Relaxed structures from a DFT study of interstitial H near the interface of Al2O3 on Si(001)

They can include metastable forms and reference structures, such as a clean host or a free molecule. Learned potentials proposed many of the starting structures, and made any amorphous part.

A periodic cell (Al54H5O93Si104, net moment 1 μB), relaxed in HSE06:
256
Lattice="10.8885 0 0 0 10.8885 0 0.0498 0.3116 31.9149" pbc="T T T"
O 1.424 4.207 0.077
O 4.002 7.068 0.122
Si 8.359 2.562 0.546
Si 0.219 5.269 0.544
Si 5.085 5.908 0.532
Si 5.982 10.407 0.51
Si 10.681 0.435 0.676
Si 2.535 3.158 0.733
Si 3.013 8.229 0.727
Si 7.709 8.745 0.669
Si 6.851 1.319 1.841
Si 1.36 6.936 1.825
Si 9.538 4.145 1.886
Si 6.772 6.954 1.859
Si 9.476 9.686 1.888
Si 1.399 1.526 1.989
Si 4.092 4.322 1.987
Si 4.284 9.654 2.009
Si 2.815 0.126 3.25
Si 5.496 2.815 3.158
Si 8.174 5.566 3.174
Si 0.008 8.294 3.181
Si 10.862 2.835 3.339
Si 2.69 5.635 3.321
Si 8.185 0.118 3.353
Si 5.51 8.247 3.388
Si 4.133 1.513 4.604
Si 6.83 4.189 4.557
Si 9.53 6.934 4.566
Si 1.391 9.645 4.566
Si 9.536 1.478 4.699
Si 1.36 4.223 4.652
Si 4.078 6.934 4.691
Si 6.857 9.622 4.712
Si 0.044 0.098 5.975
Si 5.464 0.133 5.996
Si 2.745 2.846 5.972
Si 8.163 2.864 5.996
Si 5.465 5.532 5.961
Si 10.881 5.588 5.976
Si 2.717 8.307 5.999
Si 8.218 8.257 6.017
Si 1.39 1.47 7.339
Si 4.106 4.194 7.334
Si 9.534 4.221 7.348
Si 6.822 6.895 7.342
Si 9.579 9.636 7.349
Si 6.82 1.491 7.366
Si 1.364 6.931 7.353
Si 4.087 9.658 7.352
Si 2.729 0.11 8.722
Si 8.206 0.111 8.695
Si 5.445 2.849 8.712
Si 10.899 2.834 8.687
Si 2.747 5.553 8.688
Si 8.177 5.559 8.723
Si 0.02 8.289 8.723
Si 5.457 8.275 8.689
Si 1.381 4.188 10.044
Si 6.836 9.635 10.047
Si 4.092 1.476 10.058
Si 9.55 1.472 10.079
Si 6.814 4.197 10.076
Si 4.107 6.905 10.062
Si 9.53 6.947 10.069
Si 1.369 9.635 10.097
Si 5.492 0.136 11.384
Si 2.714 2.803 11.416
Si 8.152 2.816 11.428
Si 0.021 5.576 11.372
Si 5.486 5.573 11.447
Si 2.739 8.251 11.421
Si 8.166 8.286 11.455
Si 10.893 10.994 11.467
Si 4.113 4.15 12.724
Si 9.521 4.237 12.693
Si 4.149 9.639 12.69
Si 1.378 1.457 12.835
Si 6.811 1.453 12.837
Si 1.363 6.892 12.783
Si 9.49 9.661 12.84
Si 6.833 6.934 12.865
Si 10.815 2.892 14.057
Si 2.747 5.468 14.06
Si 10.869 8.263 14.127
Si 2.826 10.919 14.102
Si 5.432 2.834 14.165
Si 8.229 5.521 14.175
Si 5.448 8.368 14.155
Si 8.126 11.003 14.277
Si 4.067 6.903 15.334
Si 1.379 4.107 15.392
Si 1.407 9.592 15.426
Si 9.494 1.607 15.521
Si 6.824 4.167 15.525
Si 4.101 1.431 15.551
Si 9.562 6.916 15.555
Si 6.735 9.659 15.721
Si 0.462 0.568 16.433
Si 2.17 2.243 16.555
Si 5.699 5.873 16.651
Si 2.552 8.004 16.732
Si 7.983 2.719 17.026
Si 7.983 8.081 16.988
Si 5.608 0.438 17.101
Si 0.073 6.01 17.223
O 6.861 6.888 17.281
O 1.436 6.955 17.395
O 6.983 1.384 17.505
O 0.451 4.463 17.614
H 4.961 5.297 17.786
O 3.55 8.61 17.837
H 0.14 0.317 17.867
O 2.264 2.356 18.219
O 8.569 8.742 18.346
H 10.104 6.425 18.352
O 8.319 3.349 18.452
O 5.217 0.405 18.744
Al 1.041 3.68 19.11
Al 1.676 0.903 19.265
O 1.571 10.077 19.303
Al 7.073 0.915 19.391
Al 3.809 8.301 19.499
O 8.836 0.636 19.558
O 2.445 4.765 19.641
O 5.502 7.644 19.64
O 0.411 2.087 19.696
O 5.4 4.762 19.824
O 7.977 5.608 19.882
Al 8.709 9.639 19.878
Al 7.738 3.777 20.132
Al 6.319 6.167 20.059
Al 1.32 6.152 20.153
O 2.375 7.571 20.204
O 6.646 2.33 20.304
O 0.129 4.798 20.327
O 6.995 10.182 20.281
Al 4.473 0.275 20.431
O 10.845 7.298 20.372
Al 0.936 8.89 20.43
O 2.92 1.093 20.532
Al 9.898 1.577 20.61
Al 3.91 4.459 20.569
Al 9.23 6.592 20.724
O 4.37 9.466 20.7
O 10.21 9.713 20.792
Al 6.098 8.773 20.944
O 8.162 8.099 21.063
O 9.171 3.131 21.16
O 4.15 3.067 21.631
O 6.195 6.606 21.809
O 5.33 0.764 21.902
Al 2.715 2.044 22.002
O 7 4.063 22.034
Al 10.573 4.348 22.027
O 3.473 5.555 21.994
O 10.611 0.959 22.084
Al 5.904 2.53 22.053
O 1.51 3.36 22.122
O 9.178 5.643 22.247
O 1.398 9.335 22.172
Al 10.612 10.066 22.534
O 6.286 9.161 22.716
Al 4.733 6.502 22.754
O 7.447 1.701 22.911
O 0.813 5.715 22.878
Al 8.242 8.443 22.859
Al 6.743 10.969 22.885
Al 8.407 3.154 22.956
Al 2.238 4.72 22.957
Al 7.286 5.574 23.08
O 10.03 8.337 23.191
O 8.413 10.224 23.224
O 4.036 7.99 23.261
O 2.107 1.119 23.354
Al 2.48 8.801 23.401
O 10.16 3.187 23.461
Al 0.333 1.72 23.65
Al 0.062 7.001 23.887
O 7.703 7.151 23.943
O 5.345 2.749 23.951
O 5.518 5.572 23.991
Al 5.035 9.226 24.239
O 7.998 4.35 24.298
O 10.724 10.867 24.286
O 2.994 4.104 24.391
O 5.821 10.854 24.484
O 1.519 7.86 24.56
O 3.274 9.891 24.581
Al 4.767 4.205 24.684
Al 9.112 10.481 24.847
Al 2.223 0.483 25.079
Al 5.143 1.443 25.07
O 10.345 6.112 25.289
O 1.055 2.03 25.411
Al 8.925 5.076 25.558
Al 7.413 7.681 25.624
O 5.728 8.311 25.623
O 3.509 1.61 25.678
O 8.557 9.045 25.694
Al 2.357 3.16 25.863
O 8.55 0.593 26.198
Al 1.985 8.399 26.219
O 7.786 6.117 26.421
O 1.511 10.199 26.413
O 4.5 4.333 26.459
O 1.893 4.906 26.546
O 5.908 2.018 26.567
O 3.48 7.442 26.747
O 9.898 4.235 26.8
Al 0.314 5.715 26.891
Al 3.434 5.705 27.063
Al 7.372 1.367 27.202
O 0.787 7.494 27.17
Al 5.217 8.119 27.402
Al 8.242 9.756 27.358
O 2.777 2.892 27.738
Al 4.749 2.858 27.672
O 7.261 8.287 27.667
Al 0.453 10.868 27.71
O 9.971 9.728 27.91
Al 9.704 2.985 27.986
O 7.995 2.651 28.173
O 5.668 6.53 28.222
Al 7.644 6.587 28.151
O 7.075 10.883 28.238
O 10.639 1.518 28.323
O 4.712 9.422 28.372
Al 10.646 8.137 28.468
O 9.443 6.899 28.55
O 0.536 5.219 28.663
O 4.455 1.349 28.777
O 3.343 5.28 28.837
O 5.627 3.778 28.941
Al 1.933 4.195 28.857
O 1.819 10.95 28.924
Al 2.728 1.547 28.954
Al 5.471 10.743 29.134
O 7.98 5.221 29.272
Al 5.03 5.401 29.405
Al 7.31 3.636 29.524
Al 9.834 5.41 29.614
O 9.927 3.513 29.674
O 0.581 8.602 29.85
O 1.664 2.7 29.879
Al 10.87 2.073 30.17
Al 1.41 9.951 30.37
O 5.696 10.892 30.853
O 0.406 0.439 31.03
O 5.524 5.571 31.026
O 7.543 3.161 31.147
O 10.309 5.995 31.168
H 8.177 8.672 31.202
O 2.597 9.592 31.515
H 3.382 2.827 31.568
O 9.779 1.976 31.877

A periodic cell (Al54H5O93Si104, charge -1), relaxed in HSE06:
256
Lattice="10.8885 0 0 0 10.8885 0 0.0498 0.3116 31.9149" pbc="T T T"
O 1.427 4.238 0.083
O 4.025 7.103 0.122
Si 0.225 5.302 0.543
Si 5.102 5.937 0.535
Si 6.005 10.437 0.509
Si 8.375 2.592 0.553
Si 10.699 0.471 0.683
Si 2.548 3.195 0.723
Si 3.032 8.26 0.729
Si 7.735 8.78 0.667
Si 6.87 1.35 1.844
Si 1.377 6.969 1.82
Si 9.553 4.18 1.891
Si 6.795 6.989 1.853
Si 9.498 9.722 1.891
Si 1.422 1.564 1.986
Si 4.107 4.353 1.984
Si 4.305 9.689 2.006
Si 2.842 0.169 3.246
Si 5.519 2.854 3.155
Si 8.197 5.609 3.173
Si 0.035 8.335 3.179
Si 10.888 2.876 3.338
Si 2.711 5.673 3.317
Si 8.21 0.157 3.355
Si 5.538 8.286 3.383
Si 4.159 1.556 4.602
Si 6.854 4.234 4.552
Si 9.557 6.979 4.562
Si 1.419 9.689 4.561
Si 9.563 1.52 4.697
Si 1.384 4.266 4.651
Si 4.104 6.975 4.682
Si 6.883 9.661 4.71
Si 0.075 0.145 5.971
Si 5.494 0.179 5.991
Si 2.775 2.893 5.97
Si 8.193 2.914 5.987
Si 0.023 5.639 5.972
Si 5.493 5.579 5.955
Si 8.25 8.302 6.016
Si 2.75 8.356 5.989
Si 1.419 1.519 7.336
Si 4.136 4.245 7.329
Si 9.564 4.272 7.34
Si 6.852 6.942 7.337
Si 1.399 6.986 7.345
Si 4.119 9.705 7.346
Si 9.613 9.685 7.344
Si 6.852 1.541 7.356
Si 2.762 0.16 8.713
Si 8.243 0.17 8.684
Si 0.039 2.889 8.68
Si 5.483 2.902 8.701
Si 2.782 5.612 8.678
Si 8.216 5.613 8.715
Si 0.063 8.346 8.717
Si 5.493 8.329 8.684
Si 4.128 1.53 10.041
Si 1.407 4.256 10.028
Si 6.879 9.693 10.034
Si 9.584 1.527 10.076
Si 6.86 4.244 10.066
Si 4.142 6.962 10.058
Si 9.573 7.003 10.056
Si 1.406 9.695 10.099
Si 5.534 0.197 11.365
Si 2.748 2.871 11.382
Si 8.189 2.867 11.434
Si 0.061 5.644 11.372
Si 5.545 5.633 11.426
Si 2.765 8.298 11.421
Si 8.235 8.367 11.434
Si 0.031 0.161 11.468
Si 4.166 4.202 12.68
Si 9.551 4.307 12.693
Si 4.189 9.701 12.662
Si 1.41 1.536 12.806
Si 6.842 1.5 12.844
Si 1.351 6.994 12.799
Si 6.918 6.998 12.819
Si 9.575 9.684 12.865
Si 2.812 5.553 13.968
Si 10.853 2.964 14.057
Si 5.541 8.432 14.085
Si 2.85 10.989 14.054
Si 5.442 2.881 14.161
Si 8.236 5.566 14.176
Si 10.768 8.191 14.243
Si 8.182 0.154 14.266
Si 4.142 6.99 15.231
Si 1.479 4.203 15.346
Si 1.399 9.649 15.294
Si 4.118 1.46 15.532
Si 9.51 1.682 15.524
Si 6.813 4.214 15.52
Si 6.81 9.659 15.699
Si 9.366 6.507 16.034
Si 0.492 0.607 16.367
Si 2.181 2.282 16.535
Si 5.62 5.894 16.645
Si 2.672 8.172 16.584
Si 0.574 5.803 16.772
H 8.745 5.36 16.896
Si 7.946 2.76 17.028
Si 5.628 0.418 17.055
O 1.594 7.043 17.142
Si 7.893 8.031 17.089
O 6.646 6.962 17.405
O 6.991 1.371 17.48
H 4.784 5.284 17.701
H 0.211 0.325 17.809
O 3.588 8.734 17.784
O 2.197 2.353 18.205
O 0.542 5.037 18.23
O 8.431 8.742 18.438
O 8.23 3.302 18.503
O 5.23 0.377 18.702
Al 1.131 3.613 19.246
Al 1.626 0.85 19.259
O 1.51 10.027 19.312
Al 7.046 0.913 19.37
Al 3.698 8.311 19.448
O 8.794 0.601 19.604
O 2.561 4.652 19.627
O 0.37 2.052 19.684
O 5.374 7.617 19.69
O 5.491 4.687 19.834
Al 1.189 6.03 19.754
O 7.936 5.622 19.862
Al 8.631 9.639 19.948
Al 6.282 6.184 20.029
O 2.247 7.476 20.01
Al 7.578 3.785 20.141
O 10.704 7.184 20.101
O 6.562 2.27 20.335
Al 4.481 0.257 20.383
Al 0.854 8.767 20.355
O 6.902 10.206 20.359
O 2.926 1.084 20.469
Al 9.841 1.615 20.609
Al 3.968 4.423 20.588
O 0.335 4.651 20.592
Al 9.124 6.643 20.696
O 4.269 9.46 20.677
O 10.165 9.607 20.81
Al 5.985 8.769 20.969
O 9.06 3.136 21.149
O 8.075 8.111 21.092
O 4.164 3.036 21.651
O 6.15 6.563 21.808
O 5.203 0.737 21.953
O 10.61 0.925 22.032
O 3.445 5.485 22.019
Al 2.86 1.875 22.053
Al 5.867 2.487 22.084
O 6.94 4.036 22.068
Al 10.437 4.446 22.129
O 1.376 9.189 22.116
O 9.101 5.7 22.227
O 1.575 3.076 22.405
Al 10.653 10.03 22.51
O 6.199 9.131 22.738
Al 4.687 6.46 22.757
O 7.375 1.657 22.922
Al 8.218 8.43 22.883
Al 6.666 10.922 22.901
Al 8.343 3.107 22.951
Al 2.197 4.626 22.964
O 0.74 5.588 23.055
Al 7.238 5.567 23.089
O 10.003 8.296 23.187
O 2.19 0.846 23.309
O 3.994 7.956 23.253
O 8.34 10.197 23.26
O 10.091 3.167 23.415
Al 2.435 8.75 23.401
Al 0.458 1.814 23.47
Al 10.919 6.978 23.933
O 5.309 2.731 23.988
O 5.504 5.572 24.01
O 7.668 7.143 23.96
O 10.756 10.806 24.237
O 7.986 4.345 24.299
Al 4.987 9.168 24.275
O 3 4.151 24.45
O 5.733 10.816 24.5
O 1.479 7.82 24.568
Al 4.766 4.205 24.711
O 3.198 9.723 24.738
Al 9.143 10.466 24.831
Al 2.142 0.428 25.066
Al 5.089 1.413 25.09
O 1.061 2.048 25.267
O 10.283 6.147 25.354
Al 8.892 5.065 25.582
Al 7.412 7.677 25.641
O 5.724 8.289 25.647
O 3.453 1.552 25.668
O 8.572 9.033 25.704
Al 2.348 3.127 25.834
O 8.551 0.582 26.189
Al 2.025 8.445 26.178
O 7.749 6.102 26.441
O 1.447 10.224 26.438
O 4.527 4.341 26.489
O 5.88 1.996 26.576
O 1.87 4.875 26.625
O 9.886 4.224 26.807
O 3.488 7.433 26.755
Al 0.294 5.753 26.916
Al 3.434 5.701 27.06
Al 7.366 1.361 27.185
O 0.821 7.526 27.173
Al 5.21 8.114 27.419
Al 8.242 9.756 27.354
O 2.786 2.865 27.704
Al 4.754 2.866 27.69
O 7.261 8.291 27.675
Al 0.426 10.865 27.746
O 9.951 9.731 27.947
Al 9.684 2.986 27.991
O 7.975 2.649 28.169
Al 7.636 6.594 28.163
O 7.072 10.885 28.231
O 10.631 1.529 28.326
O 5.674 6.541 28.257
O 4.71 9.425 28.386
O 9.451 6.903 28.534
Al 10.661 8.143 28.468
O 0.518 5.245 28.681
O 4.454 1.357 28.799
Al 1.92 4.207 28.761
O 3.346 5.271 28.832
Al 2.725 1.554 28.948
O 1.813 10.959 28.937
O 5.631 3.781 28.963
Al 5.474 10.751 29.135
O 7.982 5.233 29.285
Al 5.023 5.402 29.417
Al 7.316 3.643 29.531
Al 9.831 5.423 29.619
O 9.911 3.521 29.675
O 1.66 2.731 29.84
O 0.573 8.619 29.866
Al 10.88 2.1 30.168
Al 1.41 9.965 30.381
O 5.72 10.91 30.852
O 0.418 0.468 31.036
O 5.526 5.583 31.035
O 7.552 3.179 31.157
O 10.299 6.016 31.174
H 8.205 8.714 31.2
H 3.383 2.868 31.546
O 2.609 9.619 31.517
O 9.798 2.011 31.885

A periodic cell (Al54H5O93Si104, charge -1), relaxed in HSE06:
256
Lattice="10.8885 0 0 0 10.8885 0 0.0498 0.3116 31.9149" pbc="T T T"
O 1.412 4.225 0.098
O 4.013 7.095 0.133
Si 5.091 5.928 0.539
Si 5.995 10.429 0.514
Si 8.363 2.588 0.555
Si 0.212 5.292 0.551
Si 10.689 0.469 0.683
Si 2.536 3.183 0.731
Si 3.018 8.252 0.736
Si 7.725 8.769 0.674
Si 6.861 1.342 1.849
Si 1.366 6.958 1.829
Si 9.541 4.171 1.899
Si 6.784 6.979 1.86
Si 9.491 9.714 1.893
Si 1.411 1.554 1.996
Si 4.098 4.341 1.989
Si 4.295 9.68 2.012
Si 5.509 2.842 3.162
Si 8.186 5.598 3.183
Si 0.024 8.323 3.186
Si 2.831 0.157 3.254
Si 10.877 2.866 3.347
Si 2.702 5.66 3.324
Si 8.201 0.146 3.359
Si 5.528 8.276 3.389
Si 4.15 1.543 4.611
Si 6.845 4.219 4.562
Si 9.548 6.966 4.574
Si 1.41 9.675 4.569
Si 9.554 1.507 4.704
Si 1.376 4.253 4.659
Si 4.096 6.962 4.689
Si 6.875 9.649 4.716
Si 0.067 0.131 5.978
Si 5.486 0.165 6
Si 2.766 2.88 5.979
Si 8.184 2.897 5.998
Si 0.015 5.622 5.984
Si 5.485 5.566 5.963
Si 2.742 8.341 5.997
Si 8.24 8.29 6.025
Si 1.412 1.502 7.344
Si 4.129 4.23 7.338
Si 6.845 6.925 7.347
Si 6.845 1.524 7.369
Si 9.557 4.251 7.352
Si 1.393 6.97 7.355
Si 4.112 9.688 7.355
Si 9.604 9.671 7.353
Si 2.756 0.146 8.722
Si 8.236 0.15 8.7
Si 0.034 2.866 8.694
Si 5.476 2.889 8.711
Si 2.777 5.596 8.691
Si 8.208 5.592 8.726
Si 0.054 8.33 8.723
Si 5.486 8.31 8.695
Si 1.407 4.231 10.038
Si 6.87 9.669 10.048
Si 4.124 1.514 10.051
Si 9.575 1.509 10.095
Si 6.852 4.226 10.082
Si 4.141 6.941 10.074
Si 9.568 6.984 10.062
Si 1.398 9.678 10.103
Si 5.529 0.181 11.376
Si 2.748 2.852 11.399
Si 0.049 5.612 11.375
Si 2.772 8.298 11.424
Si 8.214 8.322 11.447
Si 0.032 0.142 11.482
Si 8.18 2.85 11.453
Si 5.543 5.614 11.451
Si 4.171 4.175 12.705
Si 9.542 4.291 12.712
Si 4.195 9.684 12.68
Si 1.408 1.52 12.82
Si 1.394 6.933 12.778
Si 6.846 1.468 12.861
Si 6.899 6.975 12.865
Si 9.518 9.692 12.857
Si 2.835 5.527 14.014
Si 10.844 2.94 14.065
Si 10.879 8.271 14.145
Si 5.564 8.458 14.123
Si 2.871 10.996 14.064
Si 5.459 2.852 14.179
Si 8.286 5.586 14.225
Si 8.128 10.989 14.316
Si 4.177 6.987 15.248
Si 1.445 9.663 15.346
Si 1.461 4.18 15.361
Si 9.498 1.642 15.515
Si 6.844 4.203 15.53
Si 4.136 1.44 15.583
Si 9.605 6.964 15.675
Si 6.882 9.536 15.806
Si 0.479 0.602 16.389
Si 2.179 2.271 16.552
Si 2.682 8.131 16.604
Si 0.522 5.804 16.737
Si 5.673 5.884 16.653
Si 7.957 2.723 17.039
Si 5.672 0.348 17.067
O 1.586 7.009 17.139
O 6.768 6.852 17.419
Si 8.128 7.861 17.384
O 6.98 1.382 17.5
H 4.808 5.267 17.681
H 0.18 0.315 17.823
O 3.571 8.732 17.797
O 2.165 2.369 18.215
O 0.43 5.058 18.203
H 8.948 6.963 18.306
O 8.23 9.155 18.395
O 8.265 3.338 18.478
O 5.282 0.309 18.735
Al 1.06 3.64 19.233
Al 1.611 0.871 19.283
O 1.483 10.051 19.316
Al 7.016 0.914 19.407
Al 3.717 8.303 19.458
O 2.49 4.684 19.594
O 5.416 7.658 19.631
O 8.76 0.663 19.667
O 0.346 2.068 19.693
Al 1.161 6.06 19.747
O 5.374 4.73 19.803
O 7.872 5.575 19.904
Al 6.232 6.174 19.998
O 2.247 7.491 20.003
Al 8.609 9.722 20.009
Al 7.604 3.772 20.142
O 10.709 7.219 20.136
O 6.53 2.312 20.313
Al 4.469 0.226 20.403
Al 0.85 8.792 20.374
O 2.927 1.082 20.468
Al 9.838 1.638 20.649
Al 3.886 4.449 20.579
O 0.286 4.678 20.58
Al 9.095 6.648 20.625
O 6.893 10.297 20.584
O 4.275 9.429 20.713
O 10.157 9.639 20.831
Al 6.01 8.721 21.004
O 8.057 8.128 21.06
O 9.053 3.158 21.162
O 4.134 3.078 21.648
O 6.101 6.615 21.776
O 5.126 0.781 21.969
O 3.392 5.513 22.013
O 10.613 0.943 22.055
Al 2.885 1.867 22.063
Al 5.836 2.519 22.073
O 6.918 4.055 22.063
Al 10.396 4.482 22.127
O 1.37 9.209 22.128
O 9.07 5.739 22.2
O 1.578 3.073 22.407
Al 10.642 10.046 22.534
Al 4.652 6.475 22.746
O 6.2 9.109 22.77
Al 6.664 10.912 22.8
O 7.353 1.664 22.878
Al 8.225 8.431 22.874
Al 8.319 3.115 22.957
Al 2.172 4.629 22.971
O 0.714 5.591 23.058
Al 7.227 5.585 23.067
O 10.001 8.303 23.194
O 8.349 10.205 23.237
O 2.186 0.849 23.315
O 3.98 7.969 23.266
O 10.077 3.189 23.414
Al 2.429 8.769 23.413
Al 0.465 1.844 23.472
Al 10.915 6.99 23.939
O 5.304 2.754 23.979
O 5.49 5.586 23.983
O 7.662 7.147 23.951
O 7.972 4.362 24.291
Al 4.996 9.181 24.274
O 10.745 10.808 24.256
O 2.99 4.174 24.455
O 5.739 10.831 24.462
O 1.475 7.828 24.574
Al 4.76 4.224 24.704
O 3.193 9.73 24.758
Al 9.122 10.475 24.823
Al 2.141 0.437 25.07
Al 5.095 1.42 25.064
O 1.06 2.064 25.268
O 10.278 6.156 25.36
Al 8.884 5.074 25.578
Al 7.401 7.682 25.63
O 3.459 1.565 25.656
O 5.719 8.3 25.655
O 8.553 9.042 25.7
Al 2.354 3.134 25.832
O 8.542 0.588 26.189
Al 2.029 8.459 26.178
O 7.741 6.112 26.439
O 1.446 10.237 26.446
O 4.525 4.353 26.484
O 5.877 2.001 26.563
O 1.865 4.878 26.644
O 9.873 4.232 26.808
O 3.486 7.44 26.76
Al 0.286 5.765 26.921
Al 3.434 5.711 27.062
Al 7.356 1.365 27.183
O 0.821 7.536 27.177
Al 5.209 8.121 27.424
Al 8.234 9.762 27.351
O 2.791 2.865 27.698
Al 4.753 2.868 27.68
O 7.257 8.299 27.689
Al 0.418 10.871 27.746
O 9.944 9.737 27.946
Al 9.675 2.991 27.99
O 7.968 2.651 28.171
Al 7.632 6.601 28.162
O 7.064 10.891 28.233
O 10.625 1.535 28.326
O 5.67 6.544 28.26
O 4.703 9.425 28.399
O 9.449 6.905 28.534
Al 10.654 8.15 28.468
Al 1.915 4.214 28.739
O 0.509 5.25 28.685
O 4.453 1.359 28.798
O 3.343 5.275 28.832
Al 2.725 1.558 28.945
O 1.806 10.966 28.943
O 5.627 3.782 28.959
Al 5.47 10.754 29.137
O 7.975 5.237 29.287
Al 5.019 5.402 29.415
Al 7.311 3.646 29.531
Al 9.825 5.426 29.621
O 9.901 3.523 29.677
O 1.657 2.74 29.831
O 0.558 8.626 29.872
Al 10.88 2.105 30.16
Al 1.403 9.969 30.382
O 5.712 10.908 30.859
O 0.414 0.475 31.039
O 5.515 5.579 31.038
O 7.541 3.182 31.161
O 10.289 6.01 31.182
H 8.194 8.7 31.208
O 2.592 9.613 31.528
H 3.365 2.85 31.555
O 9.785 2.009 31.893
